Relaxed structures from a DFT study of the reaction H2S → SH* + H* (dissociative adsorption) on bare monoclinic HfO2(-111)

They can include metastable forms, forms that only their symmetry keeps from distorting, and reference structures, such as a clean host or a free molecule. Many lattices were held, and may come from another functional. Learned potentials proposed many of the starting structures, and made any amorphous part.

A slab (2 H, 36 Hf, 72 O and 1 S atoms), relaxed in r2SCAN+rVV10 with the first 36 atoms held:
111
Lattice="11.8704 0 0 -4.9449 11.0328 0 0 0 25" pbc="T T F"
O 7.925 3.174 6
O 2.319 6.852 6
O -3.286 10.529 6
O 10.59 0.415 6.448
O 4.985 4.093 6.448
O -0.62 7.771 6.448
O 4.385 0.5 6.553
O -1.22 4.177 6.553
O 5.045 7.855 6.553
O 8.164 0.628 6.949
Hf 9.442 2.306 6.904
O 2.559 4.306 6.949
Hf 3.837 5.984 6.904
O -3.046 7.983 6.949
Hf -1.768 9.662 6.904
O 1.771 1.988 7.136
O 8.036 5.665 7.136
O 2.431 9.343 7.136
Hf 3.791 2.556 7.16
Hf -1.815 6.234 7.16
Hf 4.451 9.911 7.16
Hf 6.25 0.095 7.445
Hf 0.579 0.316 7.425
Hf 0.645 3.773 7.445
Hf 6.844 3.994 7.425
Hf 6.91 7.45 7.445
Hf 1.239 7.671 7.425
O 5.826 2.099 7.943
O 0.221 5.776 7.943
O 6.486 9.454 7.943
O -0.571 2.208 8.154
O 5.695 5.886 8.154
O 0.089 9.564 8.154
O 8.513 3.061 8.492
O 2.908 6.738 8.492
O -2.697 10.416 8.492
O 3.745 2.903 9.129
O -1.873 6.589 9.135
O 4.399 10.246 9.132
O 6.637 0.178 9.497
O 1.027 3.862 9.497
O 7.306 7.538 9.505
O 0.222 0.259 9.732
O 6.498 3.946 9.736
O 0.894 7.629 9.728
Hf 5.488 2.027 10.028
Hf 6.156 9.371 10.032
Hf -0.146 5.723 10.06
O 4.209 0.437 10.18
O -1.398 4.105 10.178
O 4.875 7.786 10.182
Hf -0.284 2.253 10.263
Hf 5.994 5.932 10.273
Hf 0.362 9.603 10.271
Hf 8.538 3.542 10.501
Hf 2.94 7.199 10.477
Hf -2.683 10.899 10.483
O 9.642 1.673 10.574
O 4.048 5.352 10.579
O -1.566 9.048 10.594
Hf 8.381 0.091 10.73
Hf 2.763 3.758 10.73
Hf -2.797 7.416 10.8
O 1.752 1.851 11.019
O 2.422 9.189 11.045
O 8.027 5.522 11.065
O 7.215 1.911 11.273
O 1.631 5.598 11.258
O -3.984 9.271 11.291
O 4.509 2.873 11.646
O 5.165 10.229 11.644
O -1.102 6.55 11.66
O -0.262 2.749 12.266
O 6.021 6.435 12.276
O 0.432 10.138 12.283
O 8.812 3.548 12.603
O 3.24 7.273 12.6
O -2.394 10.976 12.59
O 2.422 3.692 12.818
O 3.077 11.03 12.827
O -3.15 7.376 12.918
Hf 2.132 9.083 13.205
Hf 1.382 1.82 13.324
Hf 7.596 2 13.326
Hf 7.685 5.46 13.342
Hf 1.982 5.695 13.303
Hf -3.624 9.388 13.334
O 0.881 7.504 13.447
O 0.199 0.137 13.589
Hf 4.461 3.242 13.609
O 6.472 3.787 13.605
Hf 5.113 10.59 13.614
O 0.1 5.164 13.844
Hf -1.143 6.914 13.83
Hf -0.629 10.883 13.791
O 5.699 1.452 13.889
Hf -1.209 3.491 13.863
Hf 5.087 7.152 13.874
O 6.345 8.853 13.883
O 9.466 1.597 14.211
O 3.866 5.289 14.189
O -1.761 9.125 14.214
O 3.258 1.696 14.294
O -2.356 5.282 14.305
O 3.899 9.039 14.305
O 0.316 2.613 14.764
O 6.584 6.261 14.77
O 0.934 9.866 14.827
H 0.641 9.132 15.423
S -0.619 7.4 16.284
H 0.055 6.282 16.603

A slab (2 H, 36 Hf, 72 O and 1 S atoms), relaxed in r2SCAN+rVV10 with the first 36 atoms held:
111
Lattice="11.8704 0 0 -4.9449 11.0328 0 0 0 25" pbc="T T F"
O 7.925 3.174 6
O 2.319 6.852 6
O -3.286 10.529 6
O 10.59 0.415 6.448
O 4.985 4.093 6.448
O -0.62 7.771 6.448
O 4.385 0.5 6.553
O -1.22 4.177 6.553
O 5.045 7.855 6.553
O 8.164 0.628 6.949
Hf 9.442 2.306 6.904
O 2.559 4.306 6.949
Hf 3.837 5.984 6.904
O -3.046 7.983 6.949
Hf -1.768 9.662 6.904
O 1.771 1.988 7.136
O 8.036 5.665 7.136
O 2.431 9.343 7.136
Hf 3.791 2.556 7.16
Hf -1.815 6.234 7.16
Hf 4.451 9.911 7.16
Hf 6.25 0.095 7.445
Hf 0.579 0.316 7.425
Hf 0.645 3.773 7.445
Hf 6.844 3.994 7.425
Hf 6.91 7.45 7.445
Hf 1.239 7.671 7.425
O 5.826 2.099 7.943
O 0.221 5.776 7.943
O 6.486 9.454 7.943
O -0.571 2.208 8.154
O 5.695 5.886 8.154
O 0.089 9.564 8.154
O 8.513 3.061 8.492
O 2.908 6.738 8.492
O -2.697 10.416 8.492
O 3.736 2.903 9.133
O -1.867 6.571 9.131
O 4.403 10.256 9.128
O 6.633 0.183 9.496
O 1.036 3.86 9.5
O 7.297 7.538 9.496
O 0.23 0.266 9.732
O 6.494 3.945 9.73
O 0.885 7.617 9.731
Hf 5.474 2.035 10.043
Hf -0.115 5.7 10.029
Hf 6.148 9.38 10.029
O 4.211 0.429 10.185
O -1.39 4.109 10.186
O 4.871 7.79 10.175
Hf -0.28 2.248 10.271
Hf 5.975 5.923 10.269
Hf 0.374 9.603 10.267
Hf 8.541 3.537 10.493
Hf 2.931 7.221 10.492
Hf -2.672 10.895 10.5
O 9.649 1.674 10.582
O 4.041 5.359 10.593
O -1.568 9.029 10.579
Hf 8.372 0.079 10.731
Hf -2.836 7.437 10.738
Hf 2.785 3.748 10.767
O 8.022 5.518 11.045
O 2.416 9.203 11.027
O 1.76 1.843 11.052
O 7.231 1.918 11.258
O 1.619 5.594 11.276
O -3.991 9.273 11.274
O -1.097 6.558 11.641
O 5.172 10.23 11.643
O 4.504 2.868 11.657
O -0.251 2.743 12.277
O 6.024 6.459 12.267
O 0.404 10.094 12.273
O 8.841 3.583 12.611
O 3.21 7.28 12.604
O -2.389 10.924 12.612
O 8.032 0.008 12.82
O -3.18 7.363 12.831
O 2.441 3.691 12.869
Hf 1.41 1.791 13.339
Hf 7.602 2.011 13.3
Hf 7.678 5.458 13.298
Hf 1.987 5.708 13.32
Hf 2.063 9.157 13.33
Hf -3.605 9.367 13.325
O 6.479 3.803 13.484
O 0.21 0.12 13.607
Hf -1.153 6.908 13.611
O 0.863 7.485 13.609
Hf 5.122 10.589 13.61
Hf 4.457 3.226 13.698
O 5.705 1.485 13.85
O 0.079 5.167 13.848
Hf 5.048 7.174 13.841
Hf -1.192 3.482 13.865
O 6.364 8.833 13.874
Hf -0.535 10.837 13.865
O 9.465 1.608 14.212
O 3.837 5.369 14.215
O -1.74 8.964 14.22
O 3.26 1.65 14.32
O -2.357 5.366 14.319
O 3.926 9.048 14.31
O 0.32 2.6 14.77
O 6.534 6.2 14.779
O 0.986 9.963 14.768
H 5.868 4.906 15.79
S 5.097 3.879 16.335
H 6.141 3.086 16.632

A slab (2 H, 36 Hf, 72 O and 1 S atoms), relaxed in r2SCAN+rVV10 with the first 36 atoms held:
111
Lattice="11.8704 0 0 -4.9449 11.0328 0 0 0 25" pbc="T T F"
O 7.925 3.174 6
O 2.319 6.852 6
O -3.286 10.529 6
O 10.59 0.415 6.448
O 4.985 4.093 6.448
O -0.62 7.771 6.448
O 4.385 0.5 6.553
O -1.22 4.177 6.553
O 5.045 7.855 6.553
O 8.164 0.628 6.949
Hf 9.442 2.306 6.904
O 2.559 4.306 6.949
Hf 3.837 5.984 6.904
O -3.046 7.983 6.949
Hf -1.768 9.662 6.904
O 1.771 1.988 7.136
O 8.036 5.665 7.136
O 2.431 9.343 7.136
Hf 3.791 2.556 7.16
Hf -1.815 6.234 7.16
Hf 4.451 9.911 7.16
Hf 6.25 0.095 7.445
Hf 0.579 0.316 7.425
Hf 0.645 3.773 7.445
Hf 6.844 3.994 7.425
Hf 6.91 7.45 7.445
Hf 1.239 7.671 7.425
O 5.826 2.099 7.943
O 0.221 5.776 7.943
O 6.486 9.454 7.943
O -0.571 2.208 8.154
O 5.695 5.886 8.154
O 0.089 9.564 8.154
O 8.513 3.061 8.492
O 2.908 6.738 8.492
O -2.697 10.416 8.492
O 3.738 2.892 9.131
O -1.866 6.574 9.13
O 4.395 10.251 9.134
O 6.64 0.181 9.5
O 1.03 3.859 9.496
O 7.292 7.538 9.498
O 0.228 0.265 9.73
O 6.492 3.939 9.731
O 0.889 7.621 9.731
Hf 5.49 2.022 10.029
Hf -0.119 5.702 10.029
Hf 6.137 9.387 10.041
O 4.216 0.431 10.192
O -1.392 4.11 10.189
O 4.872 7.784 10.193
Hf -0.287 2.243 10.271
Hf 5.979 5.921 10.267
Hf 0.377 9.601 10.271
Hf 8.537 3.54 10.496
Hf 2.932 7.215 10.497
Hf -2.671 10.894 10.497
O 9.643 1.677 10.584
O 4.035 5.35 10.575
O -1.566 9.03 10.578
Hf 2.767 3.755 10.738
Hf -2.84 7.435 10.736
Hf 8.387 0.071 10.762
O 1.757 1.842 11.042
O 8.024 5.522 11.034
O 2.419 9.196 11.052
O 7.224 1.916 11.276
O 1.613 5.594 11.272
O -3.984 9.275 11.267
O 4.513 2.884 11.64
O -1.093 6.563 11.639
O 5.173 10.233 11.657
O -0.261 2.736 12.276
O 6.006 6.398 12.275
O 0.401 10.084 12.279
O 8.813 3.592 12.611
O 3.211 7.242 12.609
O -2.381 10.932 12.615
O 2.427 3.684 12.829
O -3.179 7.361 12.826
O 8.045 0.009 12.86
Hf 1.402 1.79 13.333
Hf 7.598 2.023 13.322
Hf 7.671 5.471 13.336
Hf 1.997 5.686 13.322
Hf 2.066 9.141 13.334
Hf -3.607 9.366 13.313
O 0.217 0.117 13.589
Hf 4.455 3.226 13.61
O 6.472 3.802 13.629
Hf -1.147 6.906 13.608
O 0.872 7.474 13.625
Hf 5.12 10.579 13.682
O 5.688 1.484 13.839
O 0.086 5.161 13.839
O 6.357 8.828 13.839
Hf -1.202 3.484 13.862
Hf 5.065 7.149 13.856
Hf -0.534 10.835 13.866
O 9.444 1.66 14.236
O 3.861 5.286 14.223
O -1.745 8.963 14.222
O 3.261 1.686 14.322
O -2.342 5.368 14.322
O 3.913 9 14.317
O 0.312 2.597 14.768
O 6.587 6.287 14.772
O 0.988 9.965 14.773
S 5.56 10.872 16.469
H 5.837 9.591 16.774
H 4.259 10.703 16.767

A slab (2 H, 36 Hf, 72 O and 1 S atoms), relaxed in r2SCAN+rVV10 with the first 36 atoms held:
111
Lattice="11.8704 0 0 -4.9449 11.0328 0 0 0 25" pbc="T T F"
O 7.925 3.174 6
O 2.319 6.852 6
O -3.286 10.529 6
O 10.59 0.415 6.448
O 4.985 4.093 6.448
O -0.62 7.771 6.448
O 4.385 0.5 6.553
O -1.22 4.177 6.553
O 5.045 7.855 6.553
O 8.164 0.628 6.949
Hf 9.442 2.306 6.904
O 2.559 4.306 6.949
Hf 3.837 5.984 6.904
O -3.046 7.983 6.949
Hf -1.768 9.662 6.904
O 1.771 1.988 7.136
O 8.036 5.665 7.136
O 2.431 9.343 7.136
Hf 3.791 2.556 7.16
Hf -1.815 6.234 7.16
Hf 4.451 9.911 7.16
Hf 6.25 0.095 7.445
Hf 0.579 0.316 7.425
Hf 0.645 3.773 7.445
Hf 6.844 3.994 7.425
Hf 6.91 7.45 7.445
Hf 1.239 7.671 7.425
O 5.826 2.099 7.943
O 0.221 5.776 7.943
O 6.486 9.454 7.943
O -0.571 2.208 8.154
O 5.695 5.886 8.154
O 0.089 9.564 8.154
O 8.513 3.061 8.492
O 2.908 6.738 8.492
O -2.697 10.416 8.492
O 3.735 2.886 9.13
O -1.87 6.567 9.128
O 4.399 10.247 9.131
O 6.633 0.184 9.499
O 1.029 3.857 9.497
O 7.294 7.539 9.498
O 0.229 0.262 9.729
O 6.491 3.939 9.727
O 0.886 7.621 9.73
Hf 5.487 2.025 10.028
Hf -0.119 5.703 10.027
Hf 6.147 9.381 10.029
O 4.217 0.428 10.21
O -1.389 4.106 10.199
O 4.877 7.785 10.199
Hf -0.287 2.24 10.271
Hf 5.978 5.918 10.27
Hf 0.372 9.601 10.29
Hf 8.538 3.536 10.498
Hf 2.931 7.218 10.495
Hf -2.669 10.889 10.504
O 9.641 1.672 10.573
O 4.034 5.351 10.568
O -1.573 9.027 10.572
Hf 8.371 0.078 10.74
Hf 2.765 3.758 10.735
Hf -2.841 7.431 10.737
O 1.761 1.835 11.045
O 8.022 5.513 11.036
O 2.421 9.199 11.037
O 7.22 1.919 11.276
O 1.616 5.604 11.267
O -3.986 9.279 11.276
O 4.518 2.897 11.631
O -1.092 6.565 11.63
O 5.177 10.245 11.638
O -0.265 2.706 12.28
O 5.998 6.381 12.28
O 0.382 10.043 12.306
O 8.819 3.569 12.618
O 3.214 7.251 12.614
O -2.379 10.927 12.646
O 8.034 0.003 12.827
O 2.422 3.692 12.813
O -3.191 7.345 12.816
Hf 1.406 1.786 13.333
Hf 7.606 2.002 13.327
Hf 7.672 5.46 13.339
Hf 1.998 5.687 13.32
Hf 2.063 9.137 13.333
Hf -3.597 9.352 13.325
O 0.221 0.107 13.64
Hf 4.459 3.245 13.596
O 6.484 3.787 13.637
Hf -1.147 6.892 13.601
Hf 5.125 10.575 13.609
O 0.877 7.46 13.653
O 5.687 1.477 13.847
O 0.086 5.141 13.813
O 6.356 8.825 13.815
Hf -1.194 3.47 13.866
Hf 5.072 7.153 13.863
Hf -0.536 10.849 13.931
O 9.467 1.601 14.224
O 3.862 5.283 14.221
O -1.735 8.897 14.206
O 3.26 1.737 14.302
O -2.34 5.355 14.323
O 3.935 9.034 14.316
O 0.326 2.603 14.772
O 6.59 6.283 14.771
O 1.031 9.963 14.782
S -1.445 10.718 16.626
H -0.43 9.873 16.867
H 4.156 0.741 17.133

A slab (2 H, 36 Hf, 72 O and 1 S atoms), relaxed in r2SCAN+rVV10 with the first 36 atoms held:
111
Lattice="11.8704 0 0 -4.9449 11.0328 0 0 0 25" pbc="T T F"
O 7.924 3.174 6
O 2.319 6.852 6
O -3.286 10.529 6
O 10.59 0.416 6.448
O 4.985 4.093 6.448
O -0.62 7.771 6.448
O 4.385 0.5 6.553
O -1.22 4.177 6.553
O 5.045 7.855 6.553
O 8.164 0.628 6.949
Hf 9.442 2.306 6.904
O 2.559 4.306 6.949
Hf 3.837 5.984 6.904
O -3.046 7.983 6.949
Hf -1.768 9.662 6.904
O 1.771 1.988 7.136
O 8.036 5.665 7.136
O 2.431 9.343 7.136
Hf 3.79 2.556 7.16
Hf -1.815 6.234 7.16
Hf 4.451 9.911 7.16
Hf 6.25 0.095 7.445
Hf 0.579 0.316 7.425
Hf 0.645 3.773 7.445
Hf 6.844 3.994 7.425
Hf 6.91 7.45 7.445
Hf 1.239 7.671 7.425
O 5.826 2.098 7.943
O 0.221 5.776 7.943
O 6.486 9.454 7.943
O -0.571 2.208 8.154
O 5.695 5.886 8.154
O 0.09 9.564 8.154
O 8.513 3.06 8.492
O 2.908 6.738 8.492
O -2.697 10.416 8.492
O 3.743 2.9 9.129
O -1.868 6.581 9.133
O 4.398 10.249 9.132
O 6.637 0.182 9.496
O 1.027 3.861 9.496
O 7.301 7.538 9.5
O 0.225 0.262 9.731
O 6.495 3.943 9.732
O 0.889 7.622 9.73
Hf 5.488 2.025 10.029
Hf -0.131 5.712 10.043
Hf 6.15 9.377 10.029
O 4.211 0.434 10.177
O -1.395 4.106 10.185
O 4.875 7.786 10.186
Hf -0.286 2.247 10.267
Hf 5.985 5.926 10.272
Hf 0.371 9.6 10.269
Hf 8.538 3.54 10.5
Hf 2.936 7.214 10.493
Hf -2.674 10.898 10.492
O 9.642 1.673 10.58
O 4.043 5.352 10.582
O -1.564 9.036 10.592
Hf 8.373 0.082 10.738
Hf 2.767 3.756 10.732
Hf -2.821 7.426 10.767
O 1.756 1.847 11.028
O 2.417 9.196 11.045
O 8.025 5.52 11.052
O 7.219 1.917 11.275
O 1.625 5.596 11.259
O -3.986 9.272 11.276
O 4.512 2.876 11.643
O 5.168 10.235 11.642
O -1.102 6.546 11.657
O -0.256 2.74 12.273
O 6.014 6.418 12.278
O 0.419 10.135 12.268
O 8.82 3.569 12.613
O 3.236 7.26 12.612
O -2.395 10.957 12.605
O 8.03 0.008 12.832
O 2.427 3.686 12.82
O -3.165 7.368 12.869
Hf 1.403 1.8 13.329
Hf 7.604 2.011 13.326
Hf 7.675 5.467 13.339
Hf 1.997 5.688 13.301
Hf 2.073 9.136 13.299
Hf -3.619 9.384 13.32
O 0.874 7.48 13.486
O 0.203 0.129 13.609
Hf 4.461 3.233 13.61
O 6.475 3.797 13.612
Hf 5.112 10.585 13.612
Hf -1.148 6.904 13.698
O 6.344 8.845 13.85
Hf -0.556 10.851 13.841
O 5.702 1.477 13.873
Hf -1.195 3.482 13.865
O 0.101 5.162 13.852
Hf 5.074 7.159 13.866
O 9.47 1.609 14.219
O 3.861 5.286 14.212
O -1.768 9.044 14.215
O 3.265 1.693 14.312
O -2.345 5.327 14.32
O 3.909 9.044 14.32
O 0.324 2.606 14.768
O 6.587 6.278 14.771
O 0.929 9.878 14.779
H 0.259 8.576 15.801
S -0.511 7.549 16.341
H 0.534 6.758 16.636

A slab (2 H, 36 Hf, 72 O and 1 S atoms), relaxed in r2SCAN+rVV10 with the first 36 atoms held:
111
Lattice="11.8704 0 0 -4.9449 11.0328 0 0 0 25" pbc="T T F"
O 7.925 3.174 6
O 2.319 6.852 6
O -3.286 10.529 6
O 10.59 0.415 6.448
O 4.985 4.093 6.448
O -0.62 7.771 6.448
O 4.385 0.5 6.553
O -1.22 4.177 6.553
O 5.045 7.855 6.553
O 8.164 0.628 6.949
Hf 9.442 2.306 6.904
O 2.559 4.306 6.949
Hf 3.837 5.984 6.904
O -3.046 7.983 6.949
Hf -1.768 9.662 6.904
O 1.771 1.988 7.136
O 8.036 5.665 7.136
O 2.431 9.343 7.136
Hf 3.791 2.556 7.16
Hf -1.815 6.234 7.16
Hf 4.451 9.911 7.16
Hf 6.25 0.095 7.445
Hf 0.579 0.316 7.425
Hf 0.645 3.773 7.445
Hf 6.844 3.994 7.425
Hf 6.91 7.45 7.445
Hf 1.239 7.671 7.425
O 5.826 2.099 7.943
O 0.221 5.776 7.943
O 6.486 9.454 7.943
O -0.571 2.208 8.154
O 5.695 5.886 8.154
O 0.089 9.564 8.154
O 8.513 3.061 8.492
O 2.908 6.738 8.492
O -2.697 10.416 8.492
O 3.739 2.887 9.128
O -1.873 6.581 9.132
O 4.397 10.25 9.128
O 6.633 0.178 9.502
O 1.031 3.863 9.494
O 7.3 7.536 9.502
O 0.221 0.261 9.731
O 6.498 3.944 9.729
O 0.893 7.632 9.73
Hf 5.488 2.022 10.027
Hf -0.125 5.71 10.017
Hf 6.162 9.377 10.041
O 4.215 0.429 10.227
O -1.393 4.11 10.175
O 4.88 7.781 10.18
Hf -0.282 2.246 10.267
Hf 5.985 5.923 10.272
Hf 0.358 9.614 10.31
Hf 8.541 3.545 10.499
Hf 2.939 7.207 10.471
Hf -2.691 10.874 10.504
O 9.65 1.673 10.592
O 4.038 5.355 10.57
O -1.57 9.031 10.566
Hf 8.379 0.087 10.727
Hf 2.765 3.76 10.73
Hf -2.852 7.454 10.771
O 1.763 1.836 11.032
O 8.028 5.519 11.051
O 2.421 9.19 11.053
O 7.223 1.92 11.272
O 1.621 5.616 11.263
O -3.981 9.282 11.294
O 4.531 2.908 11.623
O -1.087 6.566 11.619
O 5.13 10.194 11.626
O -0.242 2.788 12.254
O 6.006 6.401 12.283
O 0.423 10.052 12.349
O 8.821 3.567 12.615
O 3.225 7.279 12.594
O -2.347 10.929 12.628
O 2.437 3.701 12.802
O 3.081 11.025 12.828
O -3.204 7.359 12.857
Hf 2.137 9.083 13.221
Hf 1.392 1.804 13.304
Hf 7.596 1.994 13.324
Hf 7.694 5.465 13.339
Hf 2.028 5.686 13.317
O 0.174 0.148 13.374
Hf -3.555 9.389 13.457
Hf 4.481 3.251 13.585
O 6.496 3.782 13.641
Hf -1.101 6.861 13.578
Hf 5.135 10.593 13.585
O 0.952 7.468 13.732
O 5.689 1.433 13.847
O 0.132 5.128 13.821
Hf -1.196 3.473 13.856
Hf 5.108 7.169 13.876
O 6.371 8.865 13.879
Hf -0.675 10.875 13.912
O -1.506 8.821 13.973
O 9.472 1.596 14.199
O 3.273 1.759 14.242
O 3.887 5.301 14.202
O -2.32 5.337 14.317
O 3.919 9.031 14.306
O 0.308 2.565 14.753
O 6.61 6.286 14.775
O 1.04 9.973 14.884
H 0.891 9.334 15.588
S -2.717 10.554 15.805
H -2.388 9.325 16.232

A slab (2 H, 36 Hf, 72 O and 1 S atoms), relaxed in r2SCAN+rVV10 with the first 36 atoms held:
111
Lattice="11.8704 0 0 -4.9449 11.0328 0 0 0 25" pbc="T T F"
O 7.924 3.174 6
O 2.319 6.852 6
O -3.286 10.529 6
O 10.59 0.416 6.448
O 4.985 4.093 6.448
O -0.62 7.771 6.448
O 4.385 0.5 6.553
O -1.22 4.177 6.553
O 5.045 7.855 6.553
O 8.164 0.628 6.949
Hf 9.442 2.306 6.904
O 2.559 4.306 6.949
Hf 3.837 5.984 6.904
O -3.046 7.983 6.949
Hf -1.768 9.662 6.904
O 1.771 1.988 7.136
O 8.036 5.665 7.136
O 2.431 9.343 7.136
Hf 3.79 2.556 7.16
Hf -1.815 6.234 7.16
Hf 4.451 9.911 7.16
Hf 6.25 0.095 7.445
Hf 0.579 0.316 7.425
Hf 0.645 3.773 7.445
Hf 6.844 3.994 7.425
Hf 6.91 7.45 7.445
Hf 1.239 7.671 7.425
O 5.826 2.098 7.943
O 0.221 5.776 7.943
O 6.486 9.454 7.943
O -0.571 2.208 8.154
O 5.695 5.886 8.154
O 0.09 9.564 8.154
O 8.513 3.06 8.492
O 2.908 6.738 8.492
O -2.697 10.416 8.492
O 3.739 2.888 9.128
O -1.873 6.581 9.134
O 4.397 10.251 9.127
O 6.633 0.178 9.502
O 1.031 3.863 9.494
O 7.3 7.534 9.502
O 0.221 0.262 9.731
O 6.499 3.945 9.728
O 0.893 7.632 9.73
Hf 5.488 2.022 10.026
Hf -0.126 5.711 10.019
Hf 6.163 9.376 10.04
O 4.215 0.43 10.224
O -1.392 4.109 10.18
O 4.88 7.781 10.181
Hf -0.282 2.246 10.269
Hf 5.986 5.922 10.272
Hf 0.358 9.614 10.308
Hf 8.541 3.544 10.5
Hf 2.939 7.207 10.472
Hf -2.691 10.874 10.503
O 9.65 1.672 10.592
O 4.037 5.355 10.57
O -1.569 9.031 10.567
Hf 8.378 0.087 10.726
Hf 2.764 3.761 10.73
Hf -2.851 7.454 10.773
O 1.763 1.836 11.033
O 8.03 5.519 11.054
O 2.42 9.19 11.054
O 7.224 1.921 11.272
O 1.62 5.615 11.264
O -3.982 9.281 11.29
O 4.531 2.909 11.622
O -1.085 6.569 11.626
O 5.129 10.196 11.623
O -0.237 2.78 12.261
O 6.005 6.397 12.282
O 0.42 10.055 12.346
O 8.827 3.564 12.615
O 3.222 7.278 12.595
O -2.348 10.933 12.621
O 2.436 3.7 12.802
O 3.081 11.025 12.826
O -3.2 7.361 12.861
Hf 2.132 9.084 13.222
Hf 1.402 1.793 13.306
Hf 7.6 1.994 13.323
Hf 7.696 5.466 13.342
Hf 2.024 5.684 13.318
O 0.17 0.145 13.386
Hf -3.562 9.388 13.461
Hf 4.486 3.258 13.581
O 6.501 3.782 13.642
Hf -1.105 6.864 13.588
Hf 5.13 10.589 13.582
O 0.947 7.468 13.73
O 5.693 1.437 13.843
O 0.131 5.126 13.83
Hf -1.191 3.467 13.86
Hf 5.104 7.167 13.875
O 6.361 8.861 13.866
Hf -0.676 10.884 13.905
O -1.51 8.832 13.992
O 9.474 1.594 14.204
O 3.284 1.77 14.247
O 3.884 5.3 14.202
O -2.319 5.332 14.318
O 3.912 9.031 14.308
O 0.314 2.553 14.763
O 6.606 6.285 14.774
O 1.034 9.977 14.881
H 0.871 9.343 15.587
S -2.674 10.381 15.761
H 1.613 0.488 16.056
